Simulation summary

ScBr3, substitutional Se impurity at the Br site in a sheet, Se doping level: 16.7% / sX-LDA / calculated widest gap near the Fermi level: 1.982 eV / calculated gap between filled and empty levels: 1.452 eV / net spin moment of the cell: 1 μB / largest spin moment on one atom: 0.585 μB
Y3Sb2Se (P-3m1, #164), substitutional P impurity at the Se site, substitution level 1/4 / r²SCAN / substitution energy: 0.23 eV
TaMoS2Se2 (P2/m, #10) / rVV10 / energy of formation: -0.85 eV/atom
HfZr3O8 (Pm, #6) / rMS-RPBEl (remark: doubtful: it includes the strain energy of another functional's geometry) / energy of formation: -3.21 eV/atom
RhClI2 (C2/m, #12) / rVV10 (remark: without LO-TO splitting) / top optical phonon: 253 cm-1
NiCu2 (P-3m1, #164), (10-11)-oriented surface, thickness t = 10.2 Å / HSE06 / density of states within about 0.2 eV of the Fermi level: 0.419 states/eV per atom
TbRh2Ge2 (I4/mmm, #139) / r²SCAN / density of states within about 0.2 eV of the Fermi level: 0.672 states/eV per atom / spin polarisation near the Fermi level: -28.30 % / largest spin moment on one atom: 6.022 μB; vs experiment: ordered moment = 9.4 μB (for Tb)
monoclinic AlNbO4, substitutional Fe impurity at the Al site, Fe doping level: 12.5% / r2SCAN+rVV10 / calculated widest gap near the Fermi level: 1.980 eV / calculated gap between filled and empty levels: 1.980 eV
CrIr3 (Pm-3m, #221), substitutional Pd impurity at the Cr site, substitution level 1/8 / r²SCAN / density of states within about 0.4 eV of the Fermi level: 0.784 states/eV per atom / spin polarisation near the Fermi level: 19.67 % / net spin moment of the cell: 8.642 μB / largest spin moment on one atom: 2.437 μB
tetragonal YNbO4 (I41/a, #88), (001)-oriented surface, thickness t = 10.9 Å / HSE12 / electron affinity: 2.83 eV
Mo5Ag (P2/m, #10), (100)-oriented surface, thickness t = 10.7 Å / PBEsol / surface energy: 2.98 J/m2
SiS2 (P21/c, #14) / HSE06+D3(BJ) / mean electron mass: 0.55 m_e
Ni3PdCu (Cmcm, #63) / PBEsol+DMFT / largest lasting moment of a d shell in the paramagnet: 0.446 μB / largest instantaneous moment of a d shell: 1.034 μB / mass enhancement of the quasiparticles: 2.486
TaNbAs2 (Pc, #7) / r²SCAN / bulk modulus: 179 GPa
Pb2FeNbO6 (Amm2, #38), neutral O self-interstitial, 30-atom simulation cell, with respect to the elemental phases / HSE06 (remark: not the ground state; doubtful: it includes the strain energy of another functional's geometry) / defect formation energy: 3.91 eV
Ge2C (I-4m2, #119), substitutional N impurity at the C site, N doping level: 25% / r²SCAN / lattice constant a: 3.518 Å / lattice constant c: 14.80 Å / mean distance from the doped site to its 4 nearest neighbours: 2.083 Å / change in volume per atom: 1.157 %